First-principles data

1. BaFeO6Pt (P-31c, No. 163): DFT (r2SCAN) mean density of states in a window of roughly ±0.4 eV centred on EF 0.421 states/eV per atom, spin polarization P close to the Fermi level 45.45 %, maximum site-projected spin moment 2.368 μ_B
2. PdRhV6 (Pm-3, No. 200): optB88-vdW ΔEf -0.23 eV per atom
3. CdHgTe8Zn6 (Cm, No. 8), uniaxial [010] strain of -1.5%: DFT (r2SCAN) calculated VBM–CBM gap 1.04 eV
4. vacancy-ordered double perovskite Rb2SeBr6 (Fm-3m), +2.4% uniaxial strain along [111]: DFT-LDA (remark: doubtful) electron effective mass 0.44 m₀
5. In3Ga2PSb4 (Imm2): TM mean density of states in a window of roughly ±0.2 eV centred on EF 0.027 states/eV per atom
6. ClMnMoS4 (P4/nmm, No. 129): hybrid DFT (HSE06) calculated VBM–CBM gap 0.00 eV
7. Co3CuTaW (R3m, No. 160): DFT (r2SCAN) calculated VBM–CBM gap 0.00 eV
8. nickeline (nickel monoarsenide), +0.75% (0001) biaxial strain: DFT (r2SCAN) strain perpendicular to the (0001) plane -0.620 %